adsorbed CH₂OH on Ir(111) / r2SCAN+rVV10//rev-vdW-DF2 (remark: the same calculation in rev-vdW-DF2 missed its lab check) / formation energy (gas-phase references: CH₄, H₂O, H₂) 0.68 eV
amorphous Si3N4 with 4.3 NH2 and 4.3 NH per nm², reaction [C5H9O2]* + Ru(tmm)(CO)3 → [C5H9O2]Ru(tmm)(CO)2* + CO (Ru(tmm)(CO)3 = tricarbonyl(trimethylenemethane)ruthenium) at a full inhibitor layer of pivalic acid (bound by tBuCOOH + NH2* → C5H9O2* + NH3; 3.4 per nm²), less one molecule per cell,, 1.16 nm² cell, gas at 10 Pa / transition-state theory on optB88-vdW//r2SCAN+rVV10 (remark: not checked against measurements; its edge-sharing tetrahedra may be unusually reactive; one patch of a glass that a learned potential made; the slab has a lower form; with estimated vibrations) / log10(r_net / s⁻¹) per site at 150 °C, competing reactions neglected -11.1 / log10(r_net / s⁻¹) per site at 250 °C, competing reactions neglected -9.0 / log10(r_net / s⁻¹) per site at 350 °C, competing reactions neglected -7.6
the gas-phase dissociative electron attachment e⁻ + TeMe → Te + CH3⁻ / PBE0-D3(BJ)//ωB97X-D3(BJ) (remark: not checked against measurements) / thermodynamic threshold energy at 0 K 2.37 eV
aqueous [Ru(C2H3N3)2(H2O)4]³⁺, octahedral, doublet, ligand bound by 2 ring N, protonated at ring N ×2; ligand, in any protonation state: 1,2,4-triazole / B3LYP-D4/C-PCM with no outer waters / bond distance from Ru to the endocyclic N atom of the ligand 2.004 Å / length of the shortest Ru–OH₂ bond 2.075 Å / longest Ru–water bond distance 2.095 Å
Mo(CO)₆ on Si-terminated Mo₃Si(110) / rev-vdW-DF2 (remark: this method missed its lab check) / adsorption energy, with more negative values meaning stronger binding -0.39 eV / energy of formation from Mo(s), CH₄(g), H₂O(g) and H₂(g) 11.04 eV
gas-phase reaction SiCl3(CH2CH2CH3) + SiH(OSiH3)3 → Si(OSiH3)3(SiCl2(CH2CH2CH3)) + HCl, second reactant: a molecular model of a hydride; surface modeled: silica / ωB97M-V//ωB97X-D3(BJ) (remark: not checked against measurements) / ΔH_rxn at 298 K 105.4 kJ mol⁻¹ / Gibbs free energy of reaction at 100 °C and 1 bar 120.8 kJ mol⁻¹ / Gibbs free energy of reaction at 200 °C and 1 bar 125.1 kJ mol⁻¹ / Gibbs free energy of reaction at 300 °C and 1 bar 129.2 kJ mol⁻¹ / Gibbs free energy of reaction at 400 °C and 1 bar 133.3 kJ mol⁻¹
bare C54-TiSi2(001), reaction H2 → H* + H*, 1.57 nm² cell / rev-vdW-DF2//r2SCAN+rVV10 (remark: not checked against measurements; the slab has a lower form) / ΔE_rxn (separated reactants → adsorbed products) -0.45 eV
complexation equilibrium [Pt(H₂O)₄]²⁺ + C₅H₇O₂⁻ ⇌ [Pt(C₅H₇O₂)(H₂O)₂]⁺ + 2 H₂O in water, ligand, in any protonation state: acetylacetonate / r2SCAN-D4/SMD//B3LYP-D4 with no outer waters (remark: the same calculation in ωB97M-V/SMD missed its lab check; the method's mean absolute error on like measurements is 8.8 log units) / base-10 logarithm of the binding constant K at 25 °C 31.3
isolated slab with 6 metal-atom layers built from bulk P21/c ZrO₂ in the (1̄11) orientation, unpassivated, 44 Å² surface cell containing 2 Al_Zr and 1 oxygen vacancy, dopants mid-slab / r2SCAN+rVV10 (remark: not checked against measurements; the doped film is only metastable) / E_sol (α-Al2O3 and m-ZrO₂ references) 1.571 eV per Al / size of the change in the vacuum-level discontinuity caused by doping 0.05 eV
uncovered (110) face of molybdenum, C atom (in CO; bonded to O, and to 3 Mo of the surface) of reacted tricarbonyl(2,3-dimethylbutadiene)ruthenium (split into C8H10O2Ru (on Mo) and CO (on Mo)), coverage = 0.89/nm2 / r2SCAN on r2SCAN+rVV10 geometries (remark: other products may be lower) / atoms-in-molecules (AIM) charge on C in the ground state 0.23 e / Q_Bader of C (final state, incl. core-hole charge) -0.39 e / Bader electrons gained by the adsorbate upon core-hole creation (overestimates the charge transfer) 1.11
Cl atom adsorbed on a clean rutile SnO₂(110) slab, adsorbate loading of 0.78 per nm² / r2SCAN+rVV10 / shortest bond from adsorbate Cl to surface Sn 2.48 Å
AlF₃ (amorphous), reaction Al* + 3 F* + 2 Hhfac(g) → Al vacancy + AlF(hfac)2(g) + 2 HF(g) at a top Al atom (originally bonded to 5 F), A = 1.39 nm² per surface cell / ωB97M-V//r2SCAN+rVV10 (remark: r2SCAN+rVV10 missed its lab check on which materials etch; one site of one small amorphous model) / energy of the overall reaction per atom removed 3.12 eV
SiH₃/RuAl(110), clean surface, coverage 1.00 per nm², reacted: split into SiH (on Ru) and 2 × H (on Ru), 2 Si-H bonds opened / vdW-DF2 (remark: the same calculation in r2SCAN+rVV10 missed its lab check; other products may be lower) / E_ads for reactive adsorption from the gas phase (negative if exothermic) -3.15 eV
a-HfO₂/a-SiO₂ stack, O atom (bonded to 1 Si at 1.63 Å and 1 Ti at 1.78 Å with an angle of 170°; bonded to the added Ti; 0.6 Å into the amorphous SiO2 from the interface) at Ti on Hf's site (charge 0; 0.4 Å into the amorphous HfO2 from the interface) in a stack / r2SCAN ΔSCF on HSE06 geometries (remark: atoms' shifts narrowly missed their lab check; one small model of the interface; includes this model's interface dipole) / O 1s CLS vs. mean BE inside defect-free a-HfO₂ 0.71 eV
cubic Y2O3 (space group Ia-3), P on Y's site, on the 24d site with 6 O neighbours at a mean 2.28 Å, with the pure elements as reservoirs / rev-vdW-DF2 with HSE06 band edges (remark: not checked against measurements) / defect formation energy at mid-gap 5.56 eV / defect charge state q (E_F at midgap) 2 e
single Pb impurity atom in fluorosilicate glass (FSG) (SiOF) with 7% F, charge q = +1, E_F − E_VBM = E_g/2, mean of the per-cell minimum-energy sites / DD-PBE0 on r2SCAN geometries (remark: not checked against measurements; the glass is a bond-switching model) / solution energy relative to a free Pb atom -1.55 eV